First-principles data

crystal & system & method & remark & result \\
\hline
a-Y$_2$Si$_2$O$_7$ & one Kr atom, at one cell's bottleneck, in a ring of 2 Y, 5 Si and 7 O atoms, centred 1.41 Å from the nearest atom of the undisturbed glass, closest contact Kr to O 2.57 Å, at the transition state & r2SCAN+rVV10 & a learned potential made the glass; bonds of the glass change; a lower path may be missing & harmonic wavenumber of the guest with the glass held still (highest mode) 200 cm-1; harmonic wavenumber of the guest with the glass held still (2nd highest mode) 100 cm-1 \\
(101)-oriented alpha-cristobalite SiO$_2$ with 4.9 Q3 Si-OH surface sites per nm² & band of the Hf-O stretch of O bonded to C and Hf (mixed with the skeletal bend at O bonded to C and Hf; rock of CH3 bonded to C; the higher in wavenumber of 2 such; one mode per cell) at the reacting site after the step O-H* + Hf(OEt)4 → O-Hf(OEt)3* + EtOH, cell covering 1.6 square nanometres & DFT-PBEsol & not checked against measurements; the product may have lower forms; rough, from few k-points & infrared intensity (per cell, summed over both in-plane directions) 130 km/mol \\